orthorhombic Ca$_2$MgTeSe$_2$ (space group Immm) | HSE06 | theoretical bandgap 2.58 eV
tetragonal Ni$_4$O$_3$ (space group P4/mmm) | r²SCAN | E$_{form}$ -0.94 eV/atom
triclinic Li$_3$Y$_7$Ge$_2$S$_8$ (space group P$\bar{1}$), (1 2 1) face | r²SCAN | γ$_{surf}$ 0.60 J/m²
Ca4Cu3Ga (space group Pm), (101) surface | r²SCAN | γ$_{surf}$ 0.72 J/m²
Ni3Ir2P3 (space group I4/mmm) | r²SCAN | cell volume per atom 13.9 A^3/atom
Ti17S18 (space group C2) | r²SCAN | cell volume per atom 15.3 A^3/atom
AlSiCN (space group Pca21), carriers: holes | HSE06 with spin-orbit coupling where it matters, at 300 K | HSE06 hole DOS mass 1.85 m_0
orthorhombic LiCa$_2$CeSeS$_3$ (space group Cmcm) | r²SCAN | cell volume per atom 22.8 A^3/atom
Gd2O2(SO4) (space group C2/c) | r²SCAN | E$_{form}$ -2.91 eV/atom
orthorhombic Ra$_2$Ba$_2$O(O$_2$)$_3$ (space group Pmma) | r2SCANh | theoretical bandgap 3.87 eV
orthorhombic Ga$_3$Al$_4$Sb$_7$ (space group Imm2), (1 0 0) face | r²SCAN | γ$_{surf}$ 0.62 J/m²
orthorhombic Tm$_6$Ni$_3$Zn$_2$ (space group Imm2) | r²SCAN | theoretical density 9.49 g/cm^3 | E$_{compound}$ − E$_{competing}$ phases 61 meV/atom | DOS at the Fermi level 0.69 per eV per atom
hexagonal RuV$_{26}$N$_{27}$ (space group P$\bar{6}$m2) | r²SCAN | E$_{form}$ -1.29 eV/atom
monoclinic BeV$_2$O$_6$ (space group C2) | HSE06 | theoretical bandgap 4.00 eV
tetragonal Sr$_2$HfGeO$_6$ (space group I4/m) | the Bethe-Salpeter equation (on r2SCAN's bands) | S$_1$ exciton binding energy (BSE) 0.593 eV | energy offset ΔE of the lowest optically bright exciton from the lowest singlet state 418 meV | energy difference ΔE between the first non-dark singlet state and the lowest singlet state 418 meV | exciton singlet–triplet splitting 190.1 meV
Rh3PdIn4 (space group I4/mmm) | r2SCAN+rVV10 | theoretical density 11.01 g/cm^3 | cohesive energy 4.60 eV/atom | DOS at the Fermi level 0.335 per eV per atom
monoclinic trititanium pentaoxide (space group C2/m) | HSE06 | E$_{form}$ -3.12 eV/atom [experiment: formation enthalpy = -2457.2 kJ/mol, or -3.1834 eV/atom (298 K)]
tetragonal PtTi$_{15}$O$_{32}$ (space group P$\bar{4}$m2) | r²SCAN | theoretical density 4.30 g/cm^3 | E$_{compound}$ − E$_{competing}$ phases 24 meV/atom | cohesive energy 6.61 eV/atom
tetragonal HfZr$_4$Ge$_3$ (space group I4/mcm) | PBEsol | shear modulus μ 59 GPa | tensile modulus 154 GPa
monoclinic BaMg$_3$Ga$_2$Ge$_2$O$_{10}$Cl$_2$ (space group P2$_1$/m) | HSE06 | electron complexity factor (HSE06) 1 | m$_e$* (HSE06, lightest direction) 0.37 m_0 | largest principal electron effective mass (HSE06) 0.41 m_0 | HSE06 minimum direct CB1–CB2 splitting near the CBM 0.29 eV | assured electron Fermi-surface complexity factor N$_v$*K* at the HSE06 level 1 | assured conduction-band density of states effective mass at the HSE06 level 0.38 m_0
B2 RhGa, (1 0 0) face | r²SCAN | γ$_{surf}$ 1.52 J/m²
La2PbSb3Se2 (space group C2/m) | r2SCAN+rVV10 | theoretical density 7.14 g/cm^3 | E$_{compound}$ − E$_{competing}$ phases 139 meV/atom | cohesive energy 4.37 eV/atom | DOS at the Fermi level 0.10 per eV per atom
η-carbide-type Ti$_3$Cu$_3$O, (1 1 0) face | r²SCAN | γ$_{surf}$ 1.96 J/m²
cubic NaZr$_3$N$_3$H (space group Pm$\bar{3}$m) | r²SCAN | magnetic moment per atom 0.00 μB/atom
Ca2Ni3 (space group R-3m) | r²SCAN | shear modulus μ 21 GPa | tensile modulus 54 GPa
Sr2Si3O8 (space group P21/c) | HSE06 | cell volume per atom 14.3 A^3/atom
TaPd12 (space group Im-3) | r²SCAN | cell volume per atom 15.7 A^3/atom
trigonal Co$_3$Ni$_2$CuTe$_2$ (space group P3m1) | r²SCAN | magnetic moment per atom 0.00 μB/atom
orthorhombic La$_3$AlO$_6$ (space group Cmc2$_1$) | HSE06 | cell volume per atom 15.5 A^3/atom
orthorhombic zinc monoxide (space group Cmmm) | r²SCAN | theoretical density 6.05 g/cm^3 | E$_{compound}$ − E$_{competing}$ phases 90 meV/atom | cohesive energy 3.70 eV/atom [experiment: ZnO (P63mc): cohesive energy = 3.78 eV per atom (heats of formation); ZnO (zincite, P63mc): density = 5.6 g/cm³]
orthorhombic MgW$_2$O$_6$ (space group Pmn2$_1$) | r2SCAN+U | E$_{form}$ -2.27 eV/atom
In4W6N9 (space group R3m) | r2SCAN+rVV10 | cell volume per atom 12.4 A^3/atom